Simulation summary

Calculations on substitutional Tc (Tc(Si)) in Si (charge +1, spin 1, about Td symmetry, nucleus: Si with 4 Si at 2.35 to 2.37 Å, 3.89 Å from the atom with the most spin, mean of 12 alike) with HSE06 (remark: not fully relaxed) yield a net unpaired spin inside the atomic Voronoi polyhedron of 0.015 electrons, a net s-electron spin within the atom's projector augmented-wave sphere of 0.002 electrons and an atomic p spin population ρp (PAW sphere) of 0.006 electrons.
With r2SCAN on HSE06 geometries, we obtain for B incorporated on the C sublattice (B(C)) in 4H-SiC (P6₃mc) (4H polytype, charge +1, spin 1, on the quasi-cubic site of C, about Cs symmetry, nucleus: Si with 4 C at 1.88 to 1.90 Å, 3.21 Å from the atom with the most spin) (remark: the ground state is unsure) a net unpaired spin inside the atomic Voronoi polyhedron of 0.008 electrons.
Calculations on a vacancy–P defect pair (v(N)–P(Si)) in β-Si₃N₄ (charge -3, spin 1/2, on the N site with 3 Si at a mean 1.74 Å, about Cs symmetry, nucleus: P with 2 Si at 2.16 Å, part of the defect and with the most spin) with HSE06 (remark: its atoms moved far from the named sites) yield a net unpaired spin inside the atomic Voronoi polyhedron of 0.557 electrons, a net s-electron spin within the atom's projector augmented-wave sphere of 0.056 electrons, an atomic p spin population ρp (PAW sphere) of 0.296 electrons and a d-projected spin magnetization within the atom's PAW sphere of 0.007 electrons.
Calculations on the B interstitial (Bᵢ) in zinc-blende Si₀.₅Ge₀.₅ (an ordered alloy, charge 0, spin 1/2, about Cs symmetry, nucleus: Si with 1 B at 1.95 Å and 3 Ge at 2.38 to 2.45 Å, 3.31 Å from the atom with the most spin) with DD-PBE0 on HSE06 geometries (remark: this charge is never the stable one) yield a net unpaired spin inside the atomic Voronoi polyhedron of 0.021 electrons.
With PBEsol on HSE06 geometries, we obtain for Al incorporated on the Hf sublattice (Al(Hf)) in monoclinic HfO₂ (charge +1, spin 1, about C1 symmetry, nucleus: Hf with 7 O at 2.03 to 2.25 Å, 2.25 Å from the atom with the most spin) (remark: a lower, rearranged state exists) a net unpaired spin inside the atomic Voronoi polyhedron of -0.016 electrons.
Calculations on Os incorporated on the Si sublattice (Os(Si)) in low quartz (SiO₂) (charge +1, spin 1/2, about C2 symmetry, nucleus: Si with 4 O at 1.59 to 1.67 Å, 3.15 Å from the atom with the most spin, mean of 2 alike) with r2SCAN on HSE06 geometries yield a net unpaired spin inside the atomic Voronoi polyhedron of 0.006 electrons.